Computed values

When rhombohedral Cu$_{2}$Au$_{4}$AlSn (space group R$\bar{3}$m, No. 166) is calculated with r²SCAN, the elastic constant (C11) is 180 GPa, the elastic constant (C12) is 112 GPa, the elastic constant (C13) is 101 GPa, the elastic constant (C33) is 110 GPa, the elastic constant (C44) is 17.6 GPa and the elastic constant (C14) is -23.4 GPa.
When rhombohedral BaMn(BO$_{3}$)$_{2}$ (space group R$\bar{3}$, No. 148) is calculated with r2SCAN+U, the elastic constant (C11) is 268 GPa, the elastic constant (C12) is 69.2 GPa, the elastic constant (C13) is 85.0 GPa, the elastic constant (C33) is 113 GPa, the elastic constant (C44) is 33.4 GPa and the elastic constant (C14) is 18.0 GPa.
When triclinic C$_{31}$H$_{32}$BrN$_{3}$O$_{3}$ (space group P1, No. 1) is calculated with r2SCAN+rVV10, the elastic constant (C45) is 1.2 GPa, the elastic constant (C46) is 0.6 GPa and the elastic constant (C56) is 0.4 GPa.
When orthorhombic La$_{8}$YIn$_{2}$ (space group Immm, No. 71) is calculated with r²SCAN, the elastic constant (C44) is 12.0 GPa, the elastic constant (C55) is 17.3 GPa and the elastic constant (C66) is 22.2 GPa.